DFT results

Ga$_{2}$O$_{3}$ with an amorphous structure, O atom (of a hydroxyl; neighbours Ga at 1.96 Å (which has 4 O), Ga at 2.15 Å (6 O), Ga at 2.25 Å (5 O); H at 0.979 Å; 0.98 Å from the defect) at interstitial H (charge +1; as a hydroxyl; nearest metals Ga at 2.5 Å, Ga at 2.7 Å, Ga at 2.8 Å, Ga at 2.8 Å and Ga at 2.8 Å)
functional: HSE06 on r²SCAN geometries
remark: such values missed their lab check; a learned potential made the glass
electric quadrupole coupling constant C_Q of the O-17 nucleus: -5.31 MHz
asymmetry parameter η of the electric field gradient tensor: 0.51

gaseous ZnMe(NCO), name: (isocyanato)(methyl)zinc
functional: ωB97M-V//ωB97X-D3(BJ)
cation relaxation energy (E$_{relaxed}$ − E$_{neutral}$ geometry): -0.19 eV

Mo [Im-3m], Sb_Mo at the (112) CTB
functional: r²SCAN
Q$_{Bader}$(Sb), site nearest the fault plane: -0.51 e
nearest-neighbour distance of Sb at the site closest to the fault plane: 2.792 angstrom
QTAIM charge of Sb at a site remote from the fault: -0.50 e
d$_{NN}$(Sb) far from the fault: 2.794 angstrom
ΔV$_{rel}$ at a site remote from the fault plane: 3.9 Å^3

amorphous In-Ga-Zn-O (In:Ga:Zn = 1:3:6), O atom (of a hydroxyl; neighbours Zn at 2.04 Å (which has 5 O), Zn at 2.09 Å (4 O), In at 2.15 Å (6 O); H at 1.028 Å; 1.03 Å from the defect) at interstitial H (charge +1; as a hydroxyl; nearest metals Zn at 2.5 Å, Zn at 2.7 Å, In at 2.7 Å, Zn at 2.7 Å and Ga at 2.8 Å)
functional: r²SCAN
remark: not checked against measurements; a learned potential made the glass; includes a lasting rearrangement of the glass; without the cell's charged background, about 0.2 eV higher per unit of positive charge; with the core hole its sign may differ
initial-state chemical shift of the O 1s binding energy from its mean in the defect-free film: 0.10 eV
initial-state O 1s core-level shift (CLS) from the same atom's binding energy in the pristine structure: 0.47 eV

amorphous SiO$_{2}$ with 4.1×10¹⁴ OH/cm², reaction Hacac → acac* + H* (by O-H scission, opening one of the surface's Si-O bonds; Hacac = acetylacetone (enol)), 1.45 nm² cell, gas at 10 Pa
functional: transition-state theory on ωB97M-V//r²SCAN+rVV10
remark: r2SCAN+rVV10 missed its lab check on sticking probabilities; one patch of a glass that a learned potential made; the product can fall back, so it assumes a further step that takes 1 s; the slab has a lower form; with estimated vibrations
log10(r$_{net}$ / s⁻¹) per site at 150 °C, competing reactions neglected: -5.0
log10(r$_{net}$ / s⁻¹) per site at 250 °C, competing reactions neglected: -5.0
log10(r$_{net}$ / s⁻¹) per site at 350 °C, competing reactions neglected: -6.5
log10(r$_{net}$ / s⁻¹) per site at 450 °C, competing reactions neglected: -7.7

an adlayer of SiF on Si-terminated C49-TiSi2(021) (axes a < c < b), 1.36 nm² cell
functional: rev-vdW-DF2
Φ at 0.7 adsorbates per nm²: 5.03 eV
q$_{Bader}$ per adsorbate (average, 0.7 nm⁻²): -0.24 e
Φ at 2.2 adsorbates per nm²: 5.31 eV
q$_{Bader}$ per adsorbate (average, 2.2 nm⁻²): -0.24 e
Φ at 3.7 adsorbates per nm²: 5.60 eV
q$_{Bader}$ per adsorbate (average, 3.7 nm⁻²): -0.20 e

gaseous WF3(NH2), name: amidotrifluorotungsten
functional: ωB97M-V//ωB97X-D3(BJ)
proportion of W 5d character in the extra electron's orbital in the optimised anion structure: 77 %
proportion of F 2p character in the extra electron's orbital in the optimised anion structure: 14 %
portion of the geometry-optimised anion's extra-electron orbital falling outside the shells occupied in the free atoms: 4 %
√⟨r²⟩ of the excess-electron orbital at the anion's equilibrium structure: 1.3 angstrom

polar orthorhombic Hf$_{0.5}$Zr$_{0.5}$O$_{2}$ (space group 29) with a cation-site Ce fraction of 25%, stress-free, one quasi-random Hf12Zr12Ce8O64 cell
functional: LDA
remark: not checked against measurements; the polar phase is strongly distorted
K$_{VRH}$: 228 GPa
isotropic aggregate shear modulus, (G$_{V}$ + G$_{R}$)/2: 92 GPa

solid Rh(hfac)(C2H4)2, molecular crystal, space group Pnma, 4 formula units per primitive cell
functional: rev-vdW-DF2
Rh-O bond length (avg.): 2.061 angstrom
Rh-C bond length (avg.): 2.125 angstrom
shortest intermolecular F···H distance: 2.46 angstrom
shortest intermolecular C···H distance: 2.80 angstrom
minimum intermolecular H–H distance: 2.26 angstrom
minimum intermolecular Rh–Rh distance: 4.03 angstrom

the gas-phase dissociation AlCl3(PMe3) → AlCl2(PMe3) + Cl
functional: B2GP-PLYP-D3(BJ)//ωB97X-D3(BJ)
remark: not checked against measurements
BDE at 0 K: 5.28 eV

SiCl adlayer on the Pt(111) surface, 1.29 nm² cell
functional: rev-vdW-DF2
Φ at 0.8 adsorbates per nm²: 5.75 eV
q$_{Bader}$ per adsorbate (average, 0.8 nm⁻²): 1.33 e
Φ at 3.1 adsorbates per nm²: 5.33 eV
q$_{Bader}$ per adsorbate (average, 3.1 nm⁻²): 1.31 e
Φ at 6.2 adsorbates per nm²: 5.33 eV
q$_{Bader}$ per adsorbate (average, 6.2 nm⁻²): 1.26 e

bare Ru(0001), O atom (in Cl2MoO; bonded to Mo, and to Ru of the surface) of the adsorbed product of the step MoO2Cl2 → MoOCl2* + O*, coverage 0.99 per nm²
functional: r²SCAN ΔSCF on r²SCAN+rVV10 geometries
remark: its lab check passed, but had no case like this; the product may have lower forms
Fermi-referenced O 1s XPS binding energy calibrated to a single measured peak: 530.16 eV

gaseous InH3(PMe3)⁺, doublet, in loosely held pieces, cation of: trihydrido(trimethylphosphine)indium
functional: ωB97X-D3(BJ)
minimum internuclear distance r$_{min}$(In–H): 1.734 angstrom
d(In–P): 2.593 angstrom

gas-phase dissociative electron attachment e⁻ + NiF(dmamp) → NiF + dmamp⁻, dmamp: 1-dimethylamino-2-methyl-2-propoxo
functional: ωB97M-V//ωB97X-D3(BJ)
remark: not checked against measurements
thermochemical threshold E$_{th}$(0 K): 2.61 eV

P21/c-HfO$_{2}$, clamped to the polar phase's (011) plane at +2% biaxial strain, in its own lowest orientation
functional: GGA-PBEsol
remark: not checked against measurements
energy relative to the polar orthorhombic Pca2_1 film: 21.8 meV per formula unit

the reaction RhH(PF3)2* → Rh(PF3)2* + H* on Al/Rh-terminated RhAl(110)
functional: rev-vdW-DF2
remark: this method puts whole depositions too far uphill
energy change of the surface reaction, each species adsorbed on its own: -0.25 eV